4H-SiC, C on the Si site, 4H polytype, charge 0, on the Si site with 4 C at 1.88 to 1.89 Å by r2SCAN (remark: such values missed their lab check) → defect-induced change in the 1s binding energy of one carbon atom 0.0 Å from the center of the defect (initial-state model, relative to the perfect crystal) 3.60 eV, initial-state C 1s BE shift vs. the perfect crystal (avg. of 4 atoms, 1.7 Å from defect center) 0.79 eV, defect-induced change in the 1s binding energy of one carbon atom 3.2 Å from the center of the defect (initial-state model, relative to the perfect crystal) -0.12 eV, initial-state C 1s BE shift vs. the perfect crystal (avg. of 2 atoms, 4.7 Å from defect center) 0.11 eV